AlCl3 adsorbed on fluorinated hexagonal La2O3(0001), with 15.0 F per nm², coverage 0.83 per nm², intact; ωB97M-V//r2SCAN+rVV10 (remark: not checked against measurements; one of several forms of this termination; the surface is metastable, as it has a lower form; a bond of the surface opens); ΔE$_{ads}$ relative to ½ Al$_{2}$Cl$_{6}$(g) -1.81 eV
clean TiN(100) versus NH$_{2}$/NH-terminated amorphous Si$_{3}$N$_{4}$ (4.3 and 4.3 nm⁻², respectively), initial uptake of (1-ethyl-1,4-cyclohexadiene)(ethylbenzene)ruthenium after the inhibitor butanal (100 Pa; a layer with a one-molecule gap in each cell wherever it stays), gas-phase precursor at a pressure of 10 Pa; transition-state theory on rev-vdW-DF2//r2SCAN+rVV10 (no better than guessing on published processes) (remark: this method missed its lab check on sticking probabilities; first steps on ideal surfaces, not a film's selectivity; one patch of a glass that a learned potential made; the limits are for a further step that takes 1 s or no time; the slab has a lower form; this approach missed its lab check on selectivity; uptake on Si3N4 is rough; uptake on TiN(100) is rough); lower bound of log10 of the TiN(100)-to-Si$_{3}$N$_{4}$ uptake-rate ratio at 150 °C -19.5; lower bound of log10 of the TiN(100)-to-Si$_{3}$N$_{4}$ uptake-rate ratio at 250 °C -15.5; lower bound of log10 of the TiN(100)-to-Si$_{3}$N$_{4}$ uptake-rate ratio at 350 °C -12.8; upper bound of the log10 uptake-rate ratio of TiN(100) to Si$_{3}$N$_{4}$ at 150 °C -13.4; upper bound of the log10 uptake-rate ratio of TiN(100) to Si$_{3}$N$_{4}$ at 250 °C -11.3; upper bound of the log10 uptake-rate ratio of TiN(100) to Si$_{3}$N$_{4}$ at 350 °C -9.9
La,Ge-codoped polar orthorhombic (Pca2_1) HfO$_{2}$ with La on 12.5% and Ge on 6.25% of the cation sites and compensating vacancies on 3.12% of the O sites, zero stress, one Hf$_{26}$La$_{4}$Ge$_{2}$O$_{62}$ special quasirandom structure (SQS); HSE06 on r2SCAN+rVV10 geometries (remark: not checked against measurements; the polar phase is strongly distorted); calculated band gap E$_{g}$ (counting any defect levels) 5.41 eV
amorphous In-Ga-Zn oxide (In:Ga:Zn = 1:1:2), O atom (bonded to 1 In, 1 Ga and 2 Zn at 1.81 to 2.16 Å), defect-free, quenched sample 3; HSE06 on r2SCAN geometries (remark: such values missed their lab check; a learned potential made the glass); ¹⁷O quadrupole coupling constant (C_Q) -1.69 MHz
bare Mo(110), reaction Mo(MeCp)(CO)2(NO) → O* + C8H7MoNO2* (Mo(MeCp)(CO)2(NO) = dicarbonyl(methylcyclopentadienyl)(nitrosyl)molybdenum), 1.12 nm² cell; rev-vdW-DF2//r2SCAN+rVV10 (remark: not checked against measurements); E(adsorbed products) − E(separated reactants), with the surface annealed -9.84 eV
gas-phase reaction Al(CH3CH(CH3)O)(CH3)2 + Si(O)(OSiH3)3 → Al(CH3CH(CH3)O)(CH2)(CH3) + Si(OH)(OSiH3)3, second reactant: a molecular model of a non-bridging oxygen, which is an Si-O radical; surface modeled: silica; PW6B95-D3(BJ)//ωB97X-D3(BJ) (remark: not checked against measurements; the pair has a much lower bound form, so the molecule may stay on the site instead); ΔH$_{r}$(T = 298 K) -87.7 kJ mol⁻¹
antipolar Pbca phase of ZrO$_{2}$ with Ni substituted on 3.12% of the cation sites and 1.56% of the O sites vacant for charge compensation, zero stress, one Zr$_{31}$NiO$_{63}$ special quasirandom structure (SQS); r2SCAN+rVV10 (remark: not checked against measurements); pseudocubic lattice parameter, shortest axis 5.028 Å; intermediate pseudocubic lattice parameter 5.095 Å; longest pseudocubic axis 5.254 Å
the reaction Ti(C6H6)* → Ti* + C6H6* on Al-terminated γ-TiAl(110); harmonic transition-state theory on r2SCAN+rVV10//rev-vdW-DF2 (remark: the same calculation in rev-vdW-DF2 missed its lab check on barriers; the energy of spin polarization is rev-vdW-DF2's; may be too high, as its change with spin is borrowed; the slab's lower magnetic state isn't used); log10(k$_{1}$/s⁻¹), forward step, T = 200 °C -14.1; log10(k$_{1}$/s⁻¹), forward step, T = 300 °C -9.1; log10(k$_{1}$/s⁻¹), forward step, T = 400 °C -5.7; log10(k$_{rev}$/s⁻¹) at 300 °C, per site at unit coverages 8.4
amorphous 2:1:2 indium-gallium-zinc oxide, O atom (bonded to 2 In, 1 Ga and 1 Zn; 3.74 Å from the defect) at an O vacancy holding one H (charge +1; as H on metal; the missing O was bonded to 1 In and 2 Ga; nearest metals Ga at 2.1 Å, Ga at 2.4 Å, In at 2.7 Å, Zn at 3.2 Å and Zn at 3.2 Å); r²SCAN (remark: such values missed their lab check; a learned potential made the glass); ¹⁷O quadrupole coupling constant (C_Q) -2.89 MHz; EFG tensor asymmetry 0.85
adsorbate-free Ru(0001) against model SiOCH (methylated a-SiO$_{2}$, 2.8 Si-bound CH$_{3}$ and 1.4 OH per square nanometre), initial uptake of tricarbonyl(trimethylenemethane)ruthenium after the inhibitor bis(dimethylamino)dimethylsilane (100 Pa; a layer with a one-molecule gap in each cell wherever it stays, which leaves SiOCH with none), gas-phase precursor at a pressure of 10 Pa; transition-state theory on rev-vdW-DF2//r2SCAN+rVV10 (no better than guessing on published processes) (remark: this method missed its lab check on sticking probabilities; first steps on ideal surfaces, not a film's selectivity; one patch of a glass that a learned potential made; the slab may have a lower form; this approach missed its lab check on selectivity; uptake on Ru(0001) may be too high; uptake on SiOCH may be too low); decadic logarithm of the uptake rate ratio r(Ru(0001))/r(SiOCH) at 150 °C 11.3
amorphous 2:1:1 indium-gallium-zinc oxide, In atom (neighbours O at 2.09, 2.10, 2.16, 2.18 and 2.25 Å; nearest metal In at 3.09 Å; 2.19 Å from the defect) at an O vacancy (charge +2; the missing O was bonded to 2 In and 1 Ga; nearest metals In at 2.2 Å, Ga at 2.9 Å, Zn at 3.2 Å, In at 3.4 Å and Ga at 3.8 Å); r²SCAN (remark: such values missed their lab check, which had only other elements; a learned potential made the glass); quadrupole coupling constant C_Q of ¹¹⁵In 278 MHz; EFG tensor asymmetry 0.21
the gas-phase dissociation GaH2(OiPr)⁺ → GaH2⁺ + OiPr; ωB97M-V//ωB97X-D3(BJ) (remark: not checked against measurements); dissociation energy at 0 K 1.91 eV
Si-Si bond oxidation by H$_{2}$O$_{2}$ in water (silicon cluster model Si(SiH$_{3}$)$_{2}$(OH)-SiH$_{3}$), with 2 extra water molecules treated explicitly, 1 mol L⁻¹ etchant, oxidation via a multistep mechanism; ωB97M-V/C-PCM//B3LYP-D4 (remark: this method missed its lab check; in ωB97M-V/SMD it lies below a neighboring minimum, so is no barrier from that side); G$_{rel}$ of the 1st TS (Si–O formation with 2-fold H transfer, 25 °C, separated reactants as reference) 96.0 kJ mol⁻¹
dissociative electron ionisation of isolated FeH$_{2}$(CO) (products: FeH$_{2}$, CO⁺, 2 e⁻); ωB97M-V//ωB97X-D3(BJ) (remark: not checked against measurements; a ground state's spin is unsure); minimum energy thermochemically required for the reaction at 0 K 14.57 eV
Al/Rh-terminated RhAl(110) with adsorbed CH$_{3}$NC(CH$_{3}$)NCH$_{2}$; detailed balance with unit sticking on rev-vdW-DF2 (remark: this method missed its lab check on binding energies); base-10 logarithm of the desorption rate constant in s⁻¹ at 200 °C -7.7; base-10 logarithm of the desorption rate constant in s⁻¹ at 300 °C -3.0; base-10 logarithm of the desorption rate constant in s⁻¹ at 400 °C 0.2
(Sn_WV_S) pair in suspended monolayer 2H-WS$_{2}$; HSE06 (remark: a charge is only barely stable; such values missed their lab check); (2-/-) defect level above the top of the valence band 2.28 eV; (2-/-) defect level below the bottom of the conduction band 0.08 eV; vacuum-referenced (-1/-2) charge transition level -3.83 eV